First-principles data

MACE-MPA-0 (machine-learned potential) predicts that As1 Pd1 Rh1 (space group P6̄2m, no. 189) has an elastic stiffness c44 of 52.17 GPa, a Poisson's ratio νH in the Hill approximation of 0.398, a vL (polycrystal) of 4.816 km/s, a shear sound speed (polycrystalline) of 1.986 km/s and a Debye temperature (elastic) of 269.9 K.

EAM (force field) gives Co1 Fe1 Pt1 (space group P6̄m2, no. 187) an elastic stiffness c44 of 27.57 GPa, a Poisson's ratio νH in the Hill approximation of 0.381, a vL (polycrystal) of 4.659 km/s, a shear sound speed (polycrystalline) of 2.041 km/s and a Debye temperature (elastic) of 301.3 K.

SevenNet-0 (machine-learned potential) gives Al3 Co1 Ru2 (space group P4/nmm, no. 129) an elastic stiffness c44 of 68.63 GPa, a Poisson's ratio νH in the Hill approximation of 0.358, a vL (polycrystal) of 6.045 km/s, a shear sound speed (polycrystalline) of 2.843 km/s and a Debye temperature (elastic) of 405.2 K.

PET-OMAD-S (machine-learned potential) predicts that Ga3 Ge2 Y3 Zn1 (space group P6̄2m, no. 189) has an elastic stiffness c44 of 45.66 GPa, a Poisson's ratio νH in the Hill approximation of 0.310, a vL (polycrystal) of 4.253 km/s, a shear sound speed (polycrystalline) of 2.232 km/s and a Debye temperature (elastic) of 275.9 K.

HSEsol predicts that Ba1 Mg1 O2 (space group P3₁21, no. 152) has an elastic stiffness c44 of 46.35 GPa, a Poisson's ratio νH in the Hill approximation of 0.293, a vL (polycrystal) of 5.546 km/s, a shear sound speed (polycrystalline) of 2.999 km/s and a Debye temperature (elastic) of 391.7 K.

PET-OMat-S (machine-learned potential) gives Al1 Co2 Si1 (space group P4/mmm, no. 123) an elastic stiffness c44 of 114.4 GPa, a Poisson's ratio νH in the Hill approximation of 0.319, a vL (polycrystal) of 6.780 km/s, a shear sound speed (polycrystalline) of 3.495 km/s and a Debye temperature (elastic) of 520.8 K.

MACE-MPA-0 (machine-learned potential) predicts that ordered Hf₀.₈Zr₀.₂C (space group I4/m, no. 87) has an elastic stiffness c44 of 196.5 GPa, a Poisson's ratio νH in the Hill approximation of 0.214, a vL (polycrystal) of 6.975 km/s, a shear sound speed (polycrystalline) of 4.205 km/s and a Debye temperature (elastic) of 593.3 K.

MACE-MPA-0 (machine-learned potential) gives Cu1 Mn1 Te2 (space group P4̄m2, no. 115) an elastic stiffness c44 of 17.29 GPa and a Poisson's ratio νH in the Hill approximation of 0.369.

MACE-MPA-0 (machine-learned potential) predicts that Pd1 Pt3 Se8 (space group R3̄, no. 148) has an elastic stiffness c44 of 33.37 GPa, a Poisson's ratio νH in the Hill approximation of 0.351, a vL (polycrystal) of 3.729 km/s, a shear sound speed (polycrystalline) of 1.785 km/s and a Debye temperature (elastic) of 220.1 K.

PET-OMAD-S (machine-learned potential) predicts that Pd1 Sc1 Sn1 (space group P6̄2m, no. 189) has an elastic stiffness c44 of 62.27 GPa, a max. Γ phonon freq. (computed cell) of 217.6 1/cm, a Poisson's ratio νH in the Hill approximation of 0.314, a vL (polycrystal) of 4.677 km/s, a shear sound speed (polycrystalline) of 2.435 km/s and a Debye temperature (elastic) of 304.4 K.

PET-MAD-S 1.6 (machine-learned potential) gives N2 Ta1 Y1 (space group P6₃/mmc, no. 194) an elastic stiffness c44 of 157.9 GPa, a Poisson's ratio νH in the Hill approximation of 0.225, a vL (polycrystal) of 6.574 km/s, a shear sound speed (polycrystalline) of 3.915 km/s and a Debye temperature (elastic) of 561.3 K.

HSE06 hybrid DFT predicts that Ba2 H2 Se1 (space group I4/mmm, no. 139) has an elastic stiffness c44 of 12.24 GPa, a Poisson's ratio νH in the Hill approximation of 0.291, a vL (polycrystal) of 3.474 km/s, a shear sound speed (polycrystalline) of 1.887 km/s and a Debye temperature (elastic) of 216.7 K.

SevenNet-0 (machine-learned potential) gives BaNiSnGe2 (space group I4mm) an elastic stiffness c44 of 16.97 GPa, a Poisson's ratio νH in the Hill approximation of 0.369, a vL (polycrystal) of 3.508 km/s, a shear sound speed (polycrystalline) of 1.597 km/s and a Debye temperature (elastic) of 189.8 K.

PET-OMat-S (machine-learned potential) predicts that Ag1 Ni2 Zr2 (space group P4/mbm, no. 127) has an elastic stiffness c44 of 53.59 GPa, a Poisson's ratio νH in the Hill approximation of 0.345, a vL (polycrystal) of 4.790 km/s, a shear sound speed (polycrystalline) of 2.329 km/s and a Debye temperature (elastic) of 304.6 K.

PET-MAD-S 1.6 (machine-learned potential) gives Sr2SbBr (space group R-3m) an elastic stiffness c44 of 16.87 GPa, a Poisson's ratio νH in the Hill approximation of 0.230, a vL (polycrystal) of 3.376 km/s, a shear sound speed (polycrystalline) of 1.999 km/s and a Debye temperature (elastic) of 198.2 K.

PET-OMAD-S (machine-learned potential) gives Ga1 Ge1 Nb4 (space group P4/mcc, no. 124) an elastic stiffness c44 of 104.8 GPa, a Poisson's ratio νH in the Hill approximation of 0.281, a vL (polycrystal) of 5.668 km/s, a shear sound speed (polycrystalline) of 3.127 km/s and a Debye temperature (elastic) of 405.8 K.